Computed values

Pbcn HfO$_{2}$, clamped to the polar phase's (001) plane at -3% biaxial strain, in its own lowest orientation by r2SCAN+rVV10 → mean Bader charge of Hf 2.73 e, mean Bader charge of O -1.37 e
polar orthorhombic Hf$_{0.5}$Zr$_{0.5}$O$_{2}$ (space group Pca2₁), clamped to the polar phase's (001) plane at -3% biaxial strain, in its own lowest orientation, one quasi-random Hf16Zr16O64 cell by r2SCAN+rVV10 → mean Bader charge of Hf 2.73 e, mean Bader charge of Zr 2.69 e, mean Bader charge of O -1.35 e